DFT results

At the hybrid DFT (HSE06) level, interstitial O near the a-SiO2/a-InGaZnO4 interface (1.8 Å into the amorphous SiO2 from interface 1, bonded to 2 Si at charge +2, bonded to 2 Si at charge -2) (remark: one site in one model; the defect moves or rebonds away from this site; this method missed its lab check) shows an isotropic 17O hyperfine splitting constant of the atom bearing the most spin density, in the +1 charge state of -51.5 MHz.